Q: What does ωB97M-V//ωB97X-D3(BJ) give for the gas-phase dissociation PdCl2(cod) → PdCl2 + cod (cod: 1,5-cyclooctadiene) (remark: not checked against measurements)?
A: The bond dissociation energy at 0 K is 2.66 eV.

Task: estimate the PBE0-D3(BJ)//ωB97X-D3(BJ) result for the gas-phase dissociation Ru(NH2)(hfac)(CO)2 → Ru(NH2)(CO)2 + hfac (hfac: hexafluoroacetylacetonato) (remark: not checked against measurements).
Answer: bond dissociation energy at 0 K 3.54 eV

Task: estimate the PBE0-D3(BJ)//ωB97X-D3(BJ) result for the gas-phase dissociation Se(tBu)2 → Se(tBu) + tBu (remark: not checked against measurements).
Answer: bond dissociation energy at 0 K 2.24 eV

Q: What does r2SCAN-D4//ωB97X-D3(BJ) give for the gas-phase dissociation Co(CO)2(NO)(NMe3) → Co(CO)2(NMe3) + NO (remark: not checked against measurements)?
A: The bond dissociation energy at 0 K is 2.60 eV.

Task: estimate the ωB97M-V//ωB97X-D3(BJ) result for the gas-phase dissociation Co(C2Me2)(CO)2(NO) → Co(CO)2(NO) + MeC≡CMe (C2Me2: 2-butyne) (remark: not checked against measurements; spin-contaminated).
Answer: bond dissociation energy at 0 K 0.82 eV

Q: What does CCSD(T)//ωB97X-D3(BJ) give for the gas-phase dissociation AlCl2(OtBu) → AlCl(OtBu) + Cl (remark: not checked against measurements)?
A: The bond dissociation energy at 0 K is 5.05 eV.

Task: estimate the CCSD(T)//ωB97X-D3(BJ) result for the gas-phase bond fission of Zr(GeH$_3$)Cl$_3$ yielding Zr(GeH$_3$)Cl$_2$ + Cl (remark: not checked against measurements).
Answer: bond dissociation energy at 0 K 5.11 eV

Task: estimate the PBE0-D3(BJ)//ωB97X-D3(BJ) result for the gas-phase dissociation Co(iPr-amd)2 → Co(iPr-amd) + iPr-amd (iPr-amd: N,N'-diisopropylacetamidinato) (remark: not checked against measurements).
Answer: bond dissociation energy at 0 K 4.23 eV

Q: What does r2SCAN-D4//ωB97X-D3(BJ) give for the isolated pyridine adduct MoCl$_5$(py) with one Cl atom split off to give MoCl$_4$(py) (py: pyridine) (remark: not checked against measurements)?
A: The bond dissociation energy at 0 K is 2.11 eV.

Q: What does CCSD(T)//ωB97X-D3(BJ) give for the gas-phase dissociation AsMe2(SiMe3) → AsMe(SiMe3) + CH3 (remark: not checked against measurements)?
A: The bond dissociation energy at 0 K is 2.67 eV.

Q: What does CCSD(T)//ωB97X-D3(BJ) give for the gas-phase dissociation InF3(NCMe) → InF2(NCMe) + F (NCMe: acetonitrile) (remark: not checked against measurements)?
A: The bond dissociation energy at 0 K is 4.89 eV.

Q: What does r2SCAN-D4//ωB97X-D3(BJ) give for the gas-phase dissociation GaCp3 → GaCp2 + Cp (remark: not checked against measurements)?
A: The bond dissociation energy at 0 K is 2.40 eV.

Q: What does CCSD(T)//ωB97X-D3(BJ) give for the gas-phase dissociation SiCpF3 → SiF3 + Cp (remark: not checked against measurements)?
A: The bond dissociation energy at 0 K is 3.55 eV.

Task: estimate the ωB97M-V//ωB97X-D3(BJ) result for the gas-phase dissociation Co(vtms)(CO)2(NO) → Co(CO)2(NO) + SiMe3(vinyl) (vtms: vinyltrimethylsilane) (remark: not checked against measurements; spin-contaminated).
Answer: bond dissociation energy at 0 K 1.05 eV

Q: What does B2GP-PLYP-D3(BJ)//ωB97X-D3(BJ) give for the gas-phase dissociation YCl2(NHtBu) → YCl2 + NHtBu (remark: not checked against measurements)?
A: The bond dissociation energy at 0 K is 4.11 eV.

Task: estimate the PBE0-D3(BJ)//ωB97X-D3(BJ) result for the gas-phase dissociation CoCp(PF3) → CoCp + PF3 (remark: not checked against measurements).
Answer: bond dissociation energy at 0 K 1.90 eV

Q: What does CCSD(T)//ωB97X-D3(BJ) give for the gas-phase dissociation Mo(NtBu)(OH) → Mo(OH) + NtBu (remark: not checked against measurements; some of this molecule's thresholds have a large triples correction)?
A: The bond dissociation energy at 0 K is 5.20 eV.

Task: estimate the B2GP-PLYP-D3(BJ)//ωB97X-D3(BJ) result for the gas-phase dissociation VCp(OH) → VCp + OH (remark: not checked against measurements).
Answer: bond dissociation energy at 0 K 5.44 eV

Q: What does CCSD(T)//ωB97X-D3(BJ) give for the gas-phase dissociation Nb(NtBu)Br → Nb(NtBu) + Br (remark: not checked against measurements; some of this molecule's thresholds have a large triples correction)?
A: The bond dissociation energy at 0 K is 4.12 eV.

Task: estimate the B2GP-PLYP-D3(BJ)//ωB97X-D3(BJ) result for the gas-phase dissociation MgCp(NHtBu) → Mg(NHtBu) + Cp (remark: not checked against measurements).
Answer: bond dissociation energy at 0 K 3.60 eV

Task: estimate the r2SCAN-D4//ωB97X-D3(BJ) result for the gas-phase dissociation Ru(CO)(tBu-dad) → Ru(CO) + tBu-dad (tBu-dad: 1,4-di-tert-butyl-1,4-diazabutadiene) (remark: not checked against measurements; a ground state's spin is unsure).
Answer: bond dissociation energy at 0 K 3.05 eV

Task: estimate the CCSD(T)//ωB97X-D3(BJ) result for the gas-phase dissociation CrO2H(NMe2) → CrO2(NMe2) + H (remark: not checked against measurements; some of this molecule's thresholds have a large triples correction; spin-contaminated).
Answer: bond dissociation energy at 0 K 2.70 eV

Q: What does CCSD(T)//ωB97X-D3(BJ) give for the gas-phase dissociation ZrH(vinyl)3 → Zr(vinyl)3 + H (remark: not checked against measurements)?
A: The bond dissociation energy at 0 K is 3.01 eV.

Q: What does r2SCAN-D4//ωB97X-D3(BJ) give for the gas-phase dissociation NbF4(NHtBu) → NbF3(NHtBu) + F (remark: not checked against measurements)?
A: The bond dissociation energy at 0 K is 5.44 eV.